First-principles data

formula & space group & case & functional & remark & result \\
\hline
beta-Si$_{3}$N$_{4}$ & - & substitutional Sn impurity at the Si site & DD-RSH-CAM & this charge state isn't settled & distance from the Sn atom to its nearest neighbour, N (charge -4) 2.10 Å; displacement of the Sn atom from the lattice site (charge -4) 1.71 Å \\
CoSi$_{2}$ & Fm$\bar{3}$m, no. 225 & fluorite-type structure, in tension along [111], other stresses relaxed & PBEsol & past the first instability in r2SCAN & true tensile stress (at 25% tensile strain) 32.6 GPa; true tensile stress (at 27.5% tensile strain) 34.0 GPa; true tensile stress (at 30% tensile strain) 34.5 GPa; true tensile stress (at 32.5% tensile strain) 34.1 GPa; true tensile stress (at 35% tensile strain) 32.9 GPa \\
Si & - & $\mathrm{V_{Si}}$-mediated $\mathrm{Te_{Si}}$ diffusion, path: the lowest for long-range travel, charge 0 & HSE06 & a change of spin could lower the barrier & migration barrier 2.11 eV \\
amorphous InGaZnO4 & - & O atom (bonded to 2 In and 1 Zn; 3.02 Å from the defect) at interstitial H (charge -1; as a hydroxyl; nearest metals Ga at 2.5 Å, In at 2.6 Å, Zn at 2.8 Å, Zn at 2.9 Å and In at 3.1 Å) & HSE06 on r2SCAN geometries & such values missed their lab check; a learned potential made the glass; it may ionize in a larger cell; metals trap two of the electrons, and in HSE06 such forms are almost never as stable as charge +1 & quadrupole coupling C_Q of ¹⁷O 4.41 MHz \\
unsupported 6-cation-layer (100) slab cleaved from ferroelectric o-ZrO$_{2}$ (Pca21) & - & polar axis c, with 2 HCl taken up on each face per 26 Å² cell & one-shot HSE06 on r2SCAN+rVV10 orbitals and geometries & not checked against measurements; sensitive to the arrangement of H; the k-mesh can miss a band edge & electron affinity (from the bulk band edge, mean of both faces) 3.97 eV \\
single gas-phase pair of neutral Tc atoms & - & lowest electronic state found, relative to the separate atoms & scalar-relativistic Hartree-Fock & not checked against measurements & interaction energy (0.3 Å apart) 10935.9 eV; interaction energy (0.35 Å apart) 7487.8 eV; interaction energy (0.4 Å apart) 5252.6 eV; interaction energy (0.45 Å apart) 3691.3 eV; interaction energy (0.5 Å apart) 2675.7 eV; interaction energy (0.6 Å apart) 1519.0 eV \\
clean p(2×2)-reconstructed Si(100) surface with asymmetric dimers compared with amorphous SiO$_{2}$ bearing 4.1 OH groups per nm² & - & initial uptake of SiCl4 with no inhibitor, precursor at 10 Pa & transition-state theory on HSE06-D3(BJ)//r2SCAN+rVV10 (no better than guessing on published processes) & r2SCAN+rVV10 missed its lab check on sticking probabilities; first steps on ideal surfaces, not a film's selectivity; one patch of a glass that a learned potential made; the reference surface relaxed to a lower form; the slab has a lower form; this approach missed its lab check on selectivity; uptake on bare Si may be too low & log10 of the uptake rate on bare Si over that on SiO2 (400 °C) 6.7; log10 of the uptake rate on bare Si over that on SiO2 (500 °C) 6.1; log10 of the uptake rate on bare Si over that on SiO2 (600 °C) 5.5 \\
Si$_{32}$P$_{4}$O$_{74}$ model of phosphosilicate glass with one phosphorus atom per eight silicon atoms & - & reaction P-O + H2 → P-H + H-O of one molecule with one P-O bond, at one 1.55 Å bond picked as typical, with the attacked P bonded to 4 O, and the leaving O to 1 P and 1 Si at an angle of 145° to the bond, in the product & r2SCAN+rVV10 & the glass is a bond-switching model & distance from the attacked P to the leaving O 3.23 Å; distance from the attacked P to the molecule's attacking H 1.38 Å; distance from the molecule's attacking H to the transferred H 4.67 Å; distance from the leaving O to the transferred H 0.97 Å \\
4H-SiC & - & substitutional Sr impurity at the Si site, 4H polytype, quasi-cubic (k) Si site, charge -2, no free-carrier scattering, averaged over directions & PBEsol (partly with r2SCAN force constants) + T-matrix and Boltzmann transport & the same calculation in r2SCAN missed its lab check on dopants that give free carriers; the defect's scattering is probably a little low; may not be converged in the phonon mesh; from a small supercell, whose images affect the defect strongly & threshold defect concentration (lowering the lattice thermal conductivity at 300 K by 10%) 1.8e+18 cm⁻³; threshold defect concentration (lowering the lattice thermal conductivity at 300 K by 50%) 3.3e+19 cm⁻³ \\
amorphous Ga-Zn mixed oxide with a molar Ga-to-Zn ratio of 5:1 & - & Ga atom (bonded to 5 O; 2.41 Å from the defect) at interstitial H (charge -1; as a hydroxyl; nearest metals Ga at 2.4 Å, Ga at 2.4 Å, Zn at 2.9 Å, Ga at 2.9 Å and Ga at 3.3 Å) & r2SCAN & not checked against measurements; a learned potential made the glass; metals trap two of the electrons, and in HSE06 such forms are almost never as stable as charge +1; without the cell's charged background, about 0.2 eV higher per unit of positive charge; with the core hole its sign may differ & initial-state Ga 1s binding-energy shift (relative to its element's mean in the defect-free film) 0.34 eV; initial-state Ga 1s binding-energy shift (relative to the same atom without the defect) 0.74 eV \\
dissociative attachment process e + MnO$_{3}$ → O⁻ + MnO$_{2}$ in the gas phase & - & - & PBE0-D3(BJ)//ωB97X-D3(BJ) & not checked against measurements; the double hybrid and the other functionals disagree & thermochemical threshold energy at 0 K 2.13 eV \\
oxygen interstitial (O_i) in a-In-Ga-Zn-O with In:Ga:Zn = 2:3:1 & - & at a site where it rests at charge 0 as a peroxide ion, with O bonded to In at 2.10 Å, In at 2.13 Å, and O bonded to Ga at 1.91 Å, In at 2.33 Å & HISS & a learned potential made the glass; not checked against measurements, and a related check on crystals missed; a single hole may be bound too weakly; one site in one model; a lower form of another sort isn't counted & effective correlation energy U -1.34 eV \\
amorphous Ga-Zn mixed oxide with a molar Ga-to-Zn ratio of 1:2 & - & Zn atom (neighbours O at 1.89, 2.01, 2.07 and 2.14 Å; nearest metal Zn at 2.79 Å; 2.21 Å from the defect) at an O vacancy (charge +1; the missing O was bonded to 2 Ga and 1 Zn; nearest metals Ga at 1.7 Å, Ga at 1.7 Å, Zn at 2.2 Å, Zn at 2.7 Å and Zn at 3.6 Å) & LAK on r2SCAN geometries & a learned potential made the glass; this form is never the stable one in HSE06 & net s spin on the atom (in its PAW sphere) -0.002 electrons; net p spin on the atom (in its PAW sphere) 0.002 electrons; net d spin on the atom (in its PAW sphere) 0.008 electrons \\
amorphous SiO$_{2}$ with 4.1×10¹⁴ OH/cm² & - & bis(ethylcyclopentadienyl)ruthenium adsorbed on a full inhibitor layer of 1,2,4-triazole (bound by triazole + OH* → C2H2N3* + H2O; 3.4 per nm²), less one molecule per cell,, 1.45 nm² cell & rev-vdW-DF2//r2SCAN+rVV10 & not checked against measurements; one patch of a glass that a learned potential made; the slab has a lower form & molecular adsorption energy (negative if bound) -0.85 eV \\
bare W(110) & - & C atom (in C2H5; bonded to 3 H and C, and to W of the surface) of reacted ZnEt2 (split into C2H5Zn (on W) and C2H5 (on W)), coverage 0.88 per nm² & r2SCAN ΔSCF on r2SCAN+rVV10 geometries & its lab check passed, but had no case like this; other products may be lower & core-level C 1s binding energy (from the Fermi level, calibrated to one measured line) 284.96 eV \\
aqueous conversion of [TiO(H3PO4)(H2O)4]²⁺ (distorted octahedral, singlet, ligand bound by 1 phosphoryl O, protonated at phosphoryl O ×3) to [TiO(H3PO4)(H2O)5]²⁺ (pentagonal bipyramidal, singlet, ligand bound by 1 phosphoryl O, protonated at phosphoryl O ×3) & - & balanced by liquid water; ligand, in any protonation state: phosphate & LC-ωPBE-D3(BJ)/SMD//B3LYP-D4 with no outer waters & not checked against measurements & standard Gibbs energy change at 25 °C 33.9 kJ/mol \\
β-Ga2O3 & C2/m & N on O's site, charge +2, spin 1/2, on the O site with 3 Ga at a mean 1.91 Å, about C1 symmetry, nucleus: N with 1 O at 1.35 Å and 2 Ga at 1.95 to 2.10 Å, part of the defect and with the most spin & HSE06 & - & principal ¹⁴N hyperfine value (smallest in size) -1.54 MHz; principal ¹⁴N hyperfine value (middle in size) -4.10 MHz; principal ¹⁴N hyperfine value (largest in size) 106 MHz; core-polarization part of the isotropic ¹⁴N hyperfine coupling -36.3 MHz \\
the reaction ZrCl* + H* → Zr* + HCl* on Si-terminated ZrSi2(021) (axes c < a < b) & - & - & harmonic transition-state theory on RPBE//rev-vdW-DF2 & probably too high; no saddle, and the path may rise further & log10 of the forward rate constant in s⁻¹ (200 °C, per site at unit coverages) -15.9; log10 of the forward rate constant in s⁻¹ (300 °C, per site at unit coverages) -10.7; log10 of the forward rate constant in s⁻¹ (400 °C, per site at unit coverages) -7.0 \\
amorphous In-Ga-Zn-O (In:Ga:Zn = 1:1:4) & - & O atom (bonded to 5 Zn; to 4 Zn without the defect; 2.77 Å from the defect) at interstitial H (charge -1; as H on metal; nearest metals Zn at 1.6 Å, Zn at 2.0 Å, Zn at 2.5 Å, Zn at 2.7 Å and Zn at 3.1 Å) & HSE06 on r2SCAN geometries & such values missed their lab check; a learned potential made the glass; usually not the lowest form at this charge & quadrupole coupling C_Q of ¹⁷O 3.62 MHz \\
substrate-free HfO$_{2}$ film 6 cation layers thick, cut parallel to the (101) plane of the tetragonal P42/nmc crystal & - & indexed on a 3.6 × 3.6 × 5.2 Å cell, 1×2 cell, bare, doped with 1 Si for Hf per 89 Å² cell, dopants in the outermost cation layer & one-shot HSE06 on r2SCAN+rVV10 orbitals and geometries & not checked against measurements; the doped film is only metastable & solution energy (taking up α-cristobalite and giving off monoclinic HfO2) 0.444 eV per Si \\
[Pb(NH$_{3}$)$_{2}$(H$_{2}$O)$_{2}$]²⁺ dissolved in water & - & distorted seesaw, singlet & ωB97M-V/SMD//B3LYP-D4 with no outer waters & - & HOMO energy -10.579 eV; LUMO energy (may be a diffuse state) 0.589 eV; continuum solvation energy -922.1 kJ/mol; dipole moment (about the center of mass) 7.37 D \\
amorphous In-Ga-Zn oxide (In:Ga:Zn = 3:1:1) & - & Zn atom (bonded to 4 O; to 5 O without the defect; 2.27 Å from the defect) at an O vacancy holding two H (charge +2; as one H on metal and a hydroxyl; the missing O was bonded to 1 In and 3 Zn; nearest metals In at 2.0 Å, Zn at 2.1 Å, Zn at 2.3 Å, Zn at 2.8 Å and Zn at 3.1 Å) & r2SCAN & not checked against measurements; a learned potential made the glass; without the cell's charged background, about 0.2 eV higher per unit of positive charge; with the core hole its sign may differ & initial-state Zn 1s binding-energy shift (relative to its element's mean in the defect-free film) 0.50 eV; initial-state Zn 1s binding-energy shift (relative to the same atom without the defect) 0.46 eV \\
amorphous In-Ga mixed oxide with a molar In-to-Ga ratio of 1:1 & - & Ga atom (neighbours O at 1.81, 1.85 and 1.86 Å; H at 1.58 Å; nearest metal Ga at 2.98 Å; 1.58 Å from the defect) at an O vacancy holding one H (charge -1; as H on metal; the missing O was bonded to 2 In and 1 Ga; nearest metals Ga at 1.7 Å, In at 2.3 Å, In at 2.4 Å, Ga at 3.1 Å and In at 3.2 Å) & HSE06 ΔSCF on r2SCAN geometries & not checked against measurements; a learned potential made the glass; metals trap two of the electrons, and in HSE06 such forms are almost never as stable as charge +1; without the cell's charged background, about 0.2 eV higher per unit of positive charge & core-level Ga 2p binding-energy shift (relative to its element's mean in the defect-free film) 0.02 eV \\
uncoated Cu$_{2}$O(111) substrate & - & ordered monolayer of the carboxylic acid C7H6O2 (R-COOH → RCOO* + H*, R = phenyl, H* on a surface anion), 4.84 molecules per nm², 3 per cell & BEEF-vdW on rev-vdW-DF2 geometries & this kind of calculation missed its lab check; such changes were mostly too negative; a non-stoichiometric surface may be more stable; not every molecule is bonded to the surface; protons moved, so the layer isn't quite the equation's product; includes a rearrangement of the surface & change in work function on coating (the step in the vacuum level, with no band bending) -1.59 eV \\
gaseous SnF4(OMe2) & - & name: (dimethyl ether)tetrafluorotin & B2GP-PLYP-D3(BJ)//ωB97X-D3(BJ) & not checked against measurements & vertical ionization energy 12.15 eV; adiabatic ionization energy (the cation is in loosely held pieces) 10.49 eV; vertical electron affinity 0.42 eV; adiabatic electron affinity (the anion is in loosely held pieces) 1.78 eV; anion vertical detachment energy (the anion is in loosely held pieces) 4.24 eV \\
antipolar o-Hf$_{0.5}$Zr$_{0.5}$O$_{2}$ (Pbca) containing 6.25% Y and 6.25% Gd on a cation basis plus compensating V_O on 3.12% of the O sublattice & - & stress-free, one quasi-random Hf14Zr14Y2Gd2O62 cell & r2SCAN+rVV10 & not checked against measurements & energy relative to the polar Pca21 phase -2.8 meV per formula unit \\
cation–anion codoped Pca2₁ ZrO$_{2}$ (Sc on 12.5% of cation sites, F on 6.25% of anion sites) & - & stress-free, one quasi-random Zr28Sc4O60F4 cell & HSE06 & - & mean static permittivity (at fixed strain) 23.1; static permittivity along the long axis a (at fixed strain) 20.0; static permittivity along b (at fixed strain) 24.0; static permittivity along the polar axis c (at fixed strain) 25.2 \\
the second intermediate in the aqueous cleavage of the Si-H bond of Si(SiH3)(CH3)(OH)-H (a cluster model of silicon with carbon) by F⁻ & - & 3 further explicit waters, etchant at 1 mol/L, associative path; at this point: with the bond broken and a new group on the center & ωB97M-V/SMD//B3LYP-D4 & - & intrinsic atomic orbital charge on the central Si 1.46 e; intrinsic atomic orbital charge on the leaving H -0.51 e; Si-F Wiberg bond order (new bond) 0.57 \\
the reactant complex of the gas-phase ligand exchange Rh(Me-amd)(CO)2 + BH3 → RhH(CO)2 + BH2N(C(CH3)(NCH3))(CH3) & - & singlet; Me-amd: N,N'-dimethylacetamidinate & ωB97M-V//ωB97X-D3(BJ) & not checked against measurements & enthalpy at 298 K relative to the separated reactants -119.5 kJ/mol \\
amorphous In-Ga-Zn-O (In:Ga:Zn = 2:1:1) & - & Zn atom (neighbours O at 1.88, 2.04, 2.18 and 2.21 Å; H at 1.93 Å; nearest metal Ga at 2.85 Å; 1.93 Å from the defect) at an O vacancy holding one H (charge +1; as H on metal; the missing O was bonded to 2 In and 2 Zn; nearest metals Zn at 2.0 Å, In at 2.2 Å, In at 2.2 Å, Zn at 2.5 Å and Zn at 3.5 Å) & r2SCAN ΔSCF & not checked against measurements; a learned potential made the glass; without the cell's charged background, about 0.2 eV higher per unit of positive charge & core-level Zn 2p binding-energy shift (relative to its element's mean in the defect-free film) 0.54 eV \\
TiO$_{2}$ in its rutile form & - & (100) film strained 25% of the way to the lattice of MoO2, space group Pnnm, the ideal rutile cell's axes & PBEsol on r2SCAN+rVV10 geometries & not checked against measurements & mean Born effective charge of Ti along a 6.11 e; mean Born effective charge of Ti along b 6.25 e; mean Born effective charge of Ti along c 7.68 e; mean Born effective charge of O along a -3.06 e; mean Born effective charge of O along b -3.13 e; mean Born effective charge of O along c -3.84 e \\
zinc-blende SiGe & - & complex formed by a substitutional B impurity at the Si site and a Si monovacancy, an ordered alloy, charge -1, spin 1, about Cs symmetry, nucleus: Si with 4 Ge at 2.40 to 2.41 Å, 6.19 Å from the atom with the most spin, mean of 2 alike & PBEsol on HSE06 geometries & - & net spin on the atom (in its Voronoi cell) 0.018 electrons \\